[LDA on r²SCAN+rVV10 geometries] short-circuited metal-ferroelectric-metal capacitor of P4mm BaTiO3(001) with RuO2-terminated SrRuO3(001) as the metal, BaO-terminated film of 21 cation planes, cubic perovskite SrRuO3 electrodes coherently strained to the film, sharp interfaces, monodomain (remark: the same calculation in r2SCAN+rVV10 missed its lab check; sensitive to spin; a band edge is near the Fermi level in r2SCAN+rVV10, so carriers may spill into the film; includes any change in the interface's bonding): change in electron Schottky barrier height on polarization reversal (P away from minus toward the electrode) = 0.76 eV
[HSE06 on r²SCAN+rVV10 geometries] Pca2₁ Hf0.5Zr0.5O2 with 6.25% Sc on cation sites, compensated by vacancies on 1.56% of O sites, (001) film, biaxial strain ε = 0%, one quasi-random cation arrangement in a Hf15Zr15Sc2O63 cell (remark: not checked against measurements): theoretical band gap Eg (counting any defect levels) = 5.03 eV
[r²SCAN+rVV10] free-standing (111) slab of polar orthorhombic (Pca21) ZrO2 with 10 cation layers, P along c, 1 F⁻ adsorbed on the P+ surface and 1 F substituting for O on the P− surface per 46 Å² (remark: not checked against measurements): mean cation Bader charge QB in cation layer 1 from the positively polarised surface = 2.67 e, mean cation Bader charge QB in cation layer 2 from the positively polarised surface = 2.68 e, mean cation Bader charge QB in cation layer 3 from the positively polarised surface = 2.68 e, mean cation Bader charge QB in cation layer 4 from the positively polarised surface = 2.68 e, mean cation Bader charge QB in cation layer 5 from the positively polarised surface = 2.68 e, mean cation Bader charge QB in cation layer 6 from the positively polarised surface = 2.68 e
[PBE0-D3(BJ)] the gas-phase reaction Fe(iPr-amd)2 + NH3 → Fe(NH2)(iPr-amd) + HiPr-amd, iPr-amd: N,N'-diisopropylacetamidinato (remark: not checked against measurements): reaction enthalpy at 298 K = 85.9 kJ mol⁻¹, ΔS of reaction at T = 298 K and p = 1 bar = 72 J/(mol K)
[rev-vdW-DF2] decomposition of adsorbed Co(PF3)2 to adsorbed Co(PF3) and adsorbed PF3 on Al/Co-terminated CoAl(110) (remark: this method missed its lab check; an earlier saddle may be higher; the saddle is mainly another motion than the bond's breaking): transition-state energy relative to the adsorbed reactant = 0.24 eV
[B2GP-PLYP-D3(BJ)//ωB97X-D3(BJ)] gas-phase dissociative electron attachment e⁻ + ZnMe(NHMe) → Zn(NHMe)⁻ + CH3 (remark: not checked against measurements): 0 K thermochemical limit for the reaction = 1.97 eV
[LAK with a full core hole on r²SCAN geometries] amorphous InGaZnO4, O atom (of a hydroxyl; neighbours Zn at 2.03 Å (which has 4 O), In at 2.19 Å (5 O), Zn at 2.42 Å (5 O); H at 0.977 Å; 0.98 Å from the defect) at interstitial H (charge +1; as a hydroxyl; nearest metals Ga at 2.3 Å, Zn at 2.5 Å, Zn at 2.5 Å, In at 2.6 Å and Zn at 2.7 Å), broadening width 1 eV, energies corrected to reproduce the experimental peak in ZnO (remark: not checked against measurements; a learned potential made the glass): absolute height of the 1st of 2 peaks in the oxygen K-edge absorption spectrum = 1.34 Mb, O K-edge XAS peak cross-section (peak 2 of 2) = 0.88 Mb
[r²SCAN+rVV10] initially clean Si(100)-p(2×2) with buckled dimers after adsorption of 5.1 HBr molecules per nm², reaction HBr(g) → HBr(surface, split or whole), 1.18 nm² surface cell (remark: this method missed its lab check on metals; a rebuilt layer, which a real surface needn't reach): average ΔE of reaction over the coverage range from zero to the present coverage = -2.35 eV, average reaction energy from 3.4 per nm² to this coverage = -0.89 eV
[r²SCAN+rVV10] Al single atom on defective free-standing 1H-MoSe2 monolayer with a seven-atom vacancy (1 Mo + its 6 Se neighbours), adsorption configuration, supercell of 74 atoms excluding the adatom: absolute HOMO level on the vacuum scale, atom side = -5.45 eV, LUMO energy relative to the vacuum level on the atom's side = -5.19 eV
[HSE06 on r²SCAN+rVV10 geometries] t-HfO2 (P42/nmc), on a (101) polar-phase template at +1% epitaxial strain, each phase in its own minimum-energy orientation (remark: not checked against measurements): highest occupied energy level vs. that of the ferroelectric Pca2_1 film, aligned on the anions = -0.20 eV, ΔEC relative to the polar Pca21 film (aligned at the anions) = 0.07 eV
[r²SCAN ΔSCF on r²SCAN+rVV10 geometries] gaseous tetraethoxygermane (Ge(OEt)4), C atom (bonded to 3 H and C; one of 4 alike), isolated molecule: C 1s CEBE (vs. vacuum, calibrated to one measured line) = 290.43 eV, C 1s XPS peak shift in binding energy, referenced to C with 4 bonded H neighbours in CH4 vapour = -0.41 eV, initial-state contribution to the C 1s core-level shift relative to C bonded to 4 H in gas-phase CH4 = 0.26 eV, C 1s core-level shift minus its initial-state part, relative to C bonded to 4 H in gas-phase CH4 = -0.67 eV
[PBE0-D3(BJ)/SMD//B3LYP-D4 with no outer waters and a literature proton hydration energy] dissociation of [SnCl(H2O)3]⁺ into [SnCl(OH)(H2O)2] and H⁺ in aqueous solution (remark: the same calculation in ωB97M-V/SMD missed its lab check; the method's mean absolute error on like measurements is 4.1 log units): dissociation constant (pKa, 25 °C) = 4.0
[vdW-DF2] HfCp(NMe2)3 adsorbed on bare Cu(111), undissociated, 0.67 molecules/nm² (remark: the same calculation in r2SCAN+rVV10 missed its lab check): adsorbate binding energy Eb (more negative = stronger binding) = -0.66 eV
[PBEsol (partly with r²SCAN force constants) + T-matrix and Boltzmann transport] 4H-carborundum, Y_C defect, 4H structure, Y displaced from the quasi-cubic C site on relaxation, defect charge +2, 1 unpaired spin, no electron-phonon scattering, defect density 1e20 cm^-3, orientationally averaged (remark: the same calculation in r2SCAN missed its lab check on dopants that give free carriers; the defect's scattering is probably a little low; leaves out scattering by the defect's spin or reorientation; from a small supercell, whose images affect the defect strongly): suppression of the phonon thermal conductivity at 300 K = 76 %, additional thermal resistivity at 300 K = 7.6 m K/kW
[r²SCAN on r²SCAN+rVV10 geometries] a-Si3N4 with 4.3 NH2 sites and 4.3 NH sites per nm² of surface, surface N atom (bonded to 2 H and Si, and to In of the adsorbate; donating an H bond to N; 0.1 Å above the adsorbate-free surface's top heavy atom) beside reacted InMe3 (split into C2H6In (on N) and CH3 (on Si)), coverage = 0.86/nm2 (remark: one small patch, and a learned potential made the glass; the surface is metastable, as it has a lower form; other products may be lower): N Bader charge (ground state) = -1.56 e, atoms-in-molecules (AIM) charge on N with the core vacancy present and its charge counted = -1.42 e
[rev-vdW-DF2] bond scission in adsorbed Si3H8 yielding SiH3SiHSiH3* + H* on the Ni/Si termination of NiSi(010) (Miller indices for b < a < c) (remark: this method missed its lab check; further bonds break past the saddle): Ea,app (from the gas-phase reactant) = -1.49 eV
[HSE06 hybrid DFT] tetragonal barium metatitanate (P4mm, tetragonal), Ru_Ti defect (remark: the perfect host is probably unstable at 0 K; less sure for a partly filled d or f shell; the host's gap is unsure): (2+/+) double donor level above the valence band = 0.59 eV, (2+/+) double donor level below the conduction band = 2.77 eV, (+/0) donor level above the valence band = 1.83 eV, (+/0) donor level below the conduction band = 1.54 eV, (0/-) acceptor level above the valence band = 2.12 eV, (0/-) acceptor level below the conduction band = 1.24 eV
[CCSD(T)//ωB97X-D3(BJ)] the gas-phase ion-pair formation e⁻ + Rh(allyl)(CO) → Rh(allyl)⁻ + CO⁺ + e⁻ (remark: not checked against measurements): 0 K thermochemical limit for the reaction = 15.61 eV
[r²SCAN on HSE06 geometries] β-Ga2O3 (C2/m), Mn on Ga's site, charge 0, spin 2, on the Ga site with 6 O at a mean 2.00 Å, about C1 symmetry, nucleus: Ga with 4 O at 1.81 to 1.87 Å, 3.35 Å from the atom with the most spin: CQ(⁶⁹Ga) = -16.7 MHz, spin-up minus spin-down electron count in the atom's Voronoi cell = 0.006 electrons
[r²SCAN with spin–orbit coupling + Boltzmann transport] Pd2Be (I4/mmm, tetragonal) (remark: the same calculation in r2SCAN missed its lab check): electron mean free path λ along a at 295 K, from the ρλ product and the phonon-limited resistivity = 29.4 nm, c-axis electron mean free path at 295 K, ρλ/ρph = 20.8 nm, current-weighted electron mean free path along the a axis at 295 K = 32.0 nm, λe along c (current-weighted, T = 295 K) = 22.5 nm
[RPBE] bcc W(110) / Mo-terminated A15 Mo3Si(001) junction, bottom-to-top order, 20:6 surface-cell match, maximum strain 1.7%, 10° twist between close-packed rows of successive crystals (remark: the same calculation in r2SCAN missed its lab check; an idealized interface; a lower structure may exist): adhesion work of Mo3Si atop W = 4.48 J/m²
[r²SCAN+rVV10] P42/nmc-phase Hf0.5Zr0.5O2 whose cation sites are 6.25% La and whose anion sites are 3.12% F, stress-free, Hf15Zr15La2O62F2 SQS supercell, one configuration (remark: not checked against measurements): shortest edge length of the pseudo-cubic unit cell = 5.103 Å, intermediate pseudocubic lattice parameter = 5.122 Å, longest pseudocubic axis = 5.219 Å
[RPBE] yttrium monosilicide (YSi) (Cmcm, orthorhombic), vacancy-mediated Y self-diffusion jump, jump distance 3.54 Å, fractional displacement (0, 0.28, -0.5) (remark: not checked against measurements): activation barrier for the jump = 2.51 eV
[harmonic transition-state theory on optB88-vdW//rev-vdW-DF2] Ru(10-15): SiHSiH* → 2 SiH* (remark: the same calculation in rev-vdW-DF2 missed its lab check on barriers): common logarithm of the rate constant of the back reaction in s⁻¹ per site, at 300 °C and unit coverages = 4.6